Simulation summary

Compound; Symmetry; Method; Result
tetragonal Ti2TaAu; P4/mmm; r2SCAN meta-GGA; "titanium 3d density of states at the Fermi energy per eV per titanium atom 1.06; tantalum 5d density of states at the Fermi energy per eV per tantalum atom 0.75; gold 5d density of states at the Fermi energy per eV per gold atom 0.15"
ZrTiPdCu; P4mm; r2SCAN meta-GGA; "zirconium 4d density of states at the Fermi energy per eV per zirconium atom 0.56; titanium 3d density of states at the Fermi energy per eV per titanium atom 0.81; palladium 4d density of states at the Fermi energy per eV per palladium atom 0.11; copper 3d density of states at the Fermi energy per eV per copper atom 0.045"
triclinic V2S3; P-1; r2SCAN meta-GGA; "vanadium 3d density of states at the Fermi energy per eV per vanadium atom 0.45; sulfur 3p density of states at the Fermi energy per eV per sulfur atom 0.13"
LaMgIn2; Cmcm; r2SCAN meta-GGA; "lanthanum 5d density of states at the Fermi energy per eV per lanthanum atom 0.91; lanthanum 4f density of states at the Fermi energy per eV per lanthanum atom 0.11; indium 5s density of states at the Fermi energy per eV per indium atom 0.077; indium 5p density of states at the Fermi energy per eV per indium atom 0.39"
HfZrIn2; Cmmm; r2SCAN meta-GGA; "hafnium 5d density of states at the Fermi energy per eV per hafnium atom 0.83; zirconium 4d density of states at the Fermi energy per eV per zirconium atom 0.88; indium 5s density of states at the Fermi energy per eV per indium atom 0.023; indium 5p density of states at the Fermi energy per eV per indium atom 0.17"
trigonal SrPdPt2Ga2; P-3m1; r2SCAN meta-GGA; "strontium 4d density of states at the Fermi energy per eV per strontium atom 0.36; palladium 4d density of states at the Fermi energy per eV per palladium atom 0.26; platinum 5d density of states at the Fermi energy per eV per platinum atom 0.18; gallium 4s density of states at the Fermi energy per eV per gallium atom 0.076; gallium 4p density of states at the Fermi energy per eV per gallium atom 0.41"
monoclinic Co5PtSe12; C2/m; r2SCAN+rVV10; "cobalt 3d density of states at the Fermi energy per eV per cobalt atom 0.73; platinum 5d density of states at the Fermi energy per eV per platinum atom 0.13; selenium 4p density of states at the Fermi energy per eV per selenium atom 0.50"
hexagonal MgMn3Fe3P4; P-6m2; r2SCAN meta-GGA; "manganese 3d density of states at the Fermi energy per eV per manganese atom 0.25; iron 3d density of states at the Fermi energy per eV per iron atom 0.51; phosphorus 3p density of states at the Fermi energy per eV per phosphorus atom 0.16"
Sr2CaGaO; P4/mmm; r2SCAN+rVV10; "strontium 4d density of states at the Fermi energy per eV per strontium atom 0.29; calcium 3d density of states at the Fermi energy per eV per calcium atom 0.20; gallium 4s density of states at the Fermi energy per eV per gallium atom 0.012; gallium 4p density of states at the Fermi energy per eV per gallium atom 0.71; oxygen 2p density of states at the Fermi energy per eV per oxygen atom 0.007"
orthorhombic YSc3Pd2; Pmc2_1; r2SCAN meta-GGA; "yttrium 4d density of states at the Fermi energy per eV per yttrium atom 1.20; scandium 3d density of states at the Fermi energy per eV per scandium atom 1.15; palladium 4d density of states at the Fermi energy per eV per palladium atom 0.12"
hexagonal CaMn6As4; P-6m2; r2SCAN meta-GGA; "calcium 3d density of states at the Fermi energy per eV per calcium atom 0.044; manganese 3d density of states at the Fermi energy per eV per manganese atom 0.11; arsenic 4s density of states at the Fermi energy per eV per arsenic atom 0.001; arsenic 4p density of states at the Fermi energy per eV per arsenic atom 0.025"
CoNi5Ir6; Immm; r2SCAN meta-GGA; "cobalt 3d density of states at the Fermi energy per eV per cobalt atom 0.63; nickel 3d density of states at the Fermi energy per eV per nickel atom 0.59; iridium 5d density of states at the Fermi energy per eV per iridium atom 0.91"
Ta6MnRu; I4/mmm; r2SCAN meta-GGA; "tantalum 5d density of states at the Fermi energy per eV per tantalum atom 0.43; manganese 3d density of states at the Fermi energy per eV per manganese atom 0.46; ruthenium 4d density of states at the Fermi energy per eV per ruthenium atom 0.22"
tetragonal Mg2Ir2Zn; P4/mbm; r2SCAN meta-GGA; "iridium 5d density of states at the Fermi energy per eV per iridium atom 0.94; zinc 3d density of states at the Fermi energy per eV per zinc atom 0.054"
rhombohedral MgPd2In4; R-3m; r2SCAN meta-GGA; "palladium 4d density of states at the Fermi energy per eV per palladium atom 0.17; indium 5s density of states at the Fermi energy per eV per indium atom 0.075; indium 5p density of states at the Fermi energy per eV per indium atom 0.48"
orthorhombic CoNiPd2As2; Ibam; r2SCAN meta-GGA; "cobalt 3d density of states at the Fermi energy per eV per cobalt atom 0.70; nickel 3d density of states at the Fermi energy per eV per nickel atom 0.43; palladium 4d density of states at the Fermi energy per eV per palladium atom 0.22; arsenic 4s density of states at the Fermi energy per eV per arsenic atom 0.056; arsenic 4p density of states at the Fermi energy per eV per arsenic atom 0.30"